Simulation summary

At the MS2 level, an ultrathin sheet of zinc aluminum telluride (ZnAl2Te4) shows a density of states within about 0.2 eV of the Fermi energy of 0.201 states/eV per atom.
According to WC, Zn2Au (space group I4/mmm) has a density of states within about 0.2 eV of the Fermi energy of 0.253 states/eV per atom and an avg. Fermi velocity vF of 11.96 10⁵ m/s.
At the DFT-r2SCAN level, Al3Co3WTi (space group R-3m) shows a density of states within about 0.2 eV of the Fermi energy of 0.658 states/eV per atom, a spin polarization around the Fermi energy of -31.99 % and a maximum local spin moment of 1.624 μB.
According to LAK, Ba2ZrTiSe6 (space group P-3m1) has a density of states within about 0.2 eV of the Fermi energy of 0.166 states/eV per atom.
According to rSCAN, aluminum antimonide (AlSb) (space group R-3m) (at 2 GPa) has a density of states within about 0.2 eV of the Fermi energy of 0.490 states/eV per atom and an avg. Fermi velocity vF of 14.28 10⁵ m/s.
According to optB88-vdW, Os2ThSi2 (space group I4/mmm) (+3% uniaxial strain along [001]) has a density of states within about 0.2 eV of the Fermi energy of 0.559 states/eV per atom.
At the DFT-PBE level, Ag3Cu3Sn2 (space group Pm) (-1% uniaxial strain along [001]) shows a density of states within about 0.2 eV of the Fermi energy of 0.259 states/eV per atom, a strain energy Es of 0.175 meV per atom and a uniaxial normal stress (compression negative) of -0.277 GPa.
At the DFT (LDA) level, VHI (space group P63/mmc) (at 2 GPa) shows a density of states within about 0.2 eV of the Fermi energy of 1.175 states/eV per atom, a spin polarization around the Fermi energy of 100 % and a maximum local spin moment of 2.525 μB.
At the DFT-PBE level, an ultrathin sheet of MoTaS4 shows a density of states within about 0.2 eV of the Fermi energy of 0.435 states/eV per atom.
At the DFT (LDA) level, Co2Pd2SiGe (space group P3m1) (-0.75% uniaxial strain along [0001]) shows a density of states within about 0.2 eV of the Fermi energy of 0.658 states/eV per atom.
According to PBE+rVV10L, PbTi2NbO6 (space group P4/mmm) has a density of states within about 0.2 eV of the Fermi energy of 0.731 states/eV per atom.
At the DFT-PBEsol level, SbCoS3 (space group P4mm) (at 2.5 GPa) shows a density of states within about 0.2 eV of the Fermi energy of 0.725 states/eV per atom.
At the DFT-PBEsol level, Co3Ge2Se2 (space group R-3m) (-1.2% uniaxial strain along [0001]) shows a density of states within about 0.2 eV of the Fermi energy of 0.659 states/eV per atom, a strain energy Es of 1.208 meV per atom and a uniaxial normal stress (compression negative) of -2.315 GPa.
According to WC, TaSe4 (space group P4/mcc) has a density of states within about 0.2 eV of the Fermi energy of 0.254 states/eV per atom.
According to PW91, fluorite-type nickel disilicide has a density of states within about 0.2 eV of the Fermi energy of 0.295 states/eV per atom and an avg. Fermi velocity vF of 6.732 10⁵ m/s.
According to DFT-PBE, SnIn2Bi3Au3 (space group P3m1) (+1% biaxial strain in the (0001) plane) has a density of states within about 0.2 eV of the Fermi energy of 0.440 states/eV per atom and an average in-plane stress (σxx + σyy)/2 (tensile > 0) of 0.569 GPa.